Simulation summary

a WSi2N4 homobilayer, layers parallel, sliding from AbBcBbA BcCaCcB into AbBcBbA CaAbAaC stacking (at -4% biaxial strain, sites lettered from the bottom, anions in capitals) was studied in rev-vdW-DF2 (remark: not checked against measurements), where its line energy of a shear domain wall in the Frenkel-Kontorova model equals 1.441 eV/nm, its FK-model line energy of a tensile stacking boundary equals 2.496 eV/nm and its tensile domain wall width (Frenkel-Kontorova model) equals 15.12 nm.